Computed values

Q: What does hybrid DFT (HSE06) give for a defect pair of a substitutional Ca impurity at the Hf site and a substitutional Si impurity at the Hf site in baddeleyite-type HfO₂ (charge -1, spin 1/2, about C1 symmetry, nucleus: Hf with 7 O at 2.05 to 2.23 Å, 3.1 Å from the atom with the most spin) (remark: this charge is never the stable one)?
A: The Voronoi spin population of the atom is -0.005 electrons and the d-projected spin magnetization within the atom's PAW sphere is -0.004 electrons.

Task: estimate the hybrid DFT (HSE06) result for a substitutional Ag impurity at the Si site in 3C-SiC in #216 (3C polytype, charge -1, spin 1, about C3v symmetry, nucleus: Ag with 4 C at 2.12 to 2.15 Å, part of the defect, 2.15 Å from the atom with the most spin).
Answer: Voronoi spin population of the atom 0.338 electrons, s-projected spin magnetization within the atom's PAW sphere -0.007 electrons, PAW-sphere p spin population of the atom 0.050 electrons, d-projected spin magnetization within the atom's PAW sphere 0.200 electrons and f-projected spin magnetization within the atom's PAW sphere 0.002 electrons

Q: What does r2SCAN on HSE06 geometries give for a defect pair of a substitutional C impurity at the O site and a substitutional Sr impurity at the Zr site in monoclinic ZrO₂ (charge -1, spin 1/2, on the O site with 3 Zr at a mean 2.09 Å, about C1 symmetry, nucleus: O with 3 Zr at 2.04 to 2.16 Å, 2.73 Å from the atom with the most spin)?
A: The Voronoi spin population of the atom is 0.033 electrons.

Q: What does hybrid DFT (HSE06) give for Si on La's site next to interstitial H in hexagonal La2O3 in P-3m1 (charge +1, spin 1/2, about C1 symmetry, nucleus: La with 7 O at 2.32 to 2.86 Å, 3.79 Å from the atom with the most spin) (remark: this charge is never the stable one; probably depends on the cell's size)?
A: The Voronoi spin population of the atom is 0.123 electrons, the s-projected spin magnetization within the atom's PAW sphere is 0.002 electrons, the PAW-sphere p spin population of the atom is 0.004 electrons, the d-projected spin magnetization within the atom's PAW sphere is 0.052 electrons and the f-projected spin magnetization within the atom's PAW sphere is 0.009 electrons.

Task: estimate the hybrid DFT (HSE06) result for a defect pair of a substitutional Y impurity at the Zr site and the H interstitial in hafnium zirconium oxide HfZrO₄ in #7 (polar orthorhombic phase, Hf and Zr in alternate (001) planes, charge -1, spin 1/2, about C1 symmetry, nucleus: Y with 7 O at 2.15 to 2.36 Å and 1 H at 2.69 Å, part of the defect, 5.09 Å from the atom with the most spin) (remark: this charge is never the stable one).
Answer: Voronoi spin population of the atom 0.003 electrons and d-projected spin magnetization within the atom's PAW sphere 0.003 electrons

Task: estimate the hybrid DFT (HSE06) result for a defect pair of a substitutional C impurity at the N site and a substitutional Hf impurity at the Al site in aluminum nitride AlN (charge +1, spin 1/2, about C3v symmetry, nucleus: Hf with 3 N at 2.02 to 2.03 Å and 1 C at 2.09 Å, part of the defect, 2.09 Å from the atom with the most spin).
Answer: Voronoi spin population of the atom 0.129 electrons, s-projected spin magnetization within the atom's PAW sphere 0.009 electrons, PAW-sphere p spin population of the atom 0.013 electrons and d-projected spin magnetization within the atom's PAW sphere 0.114 electrons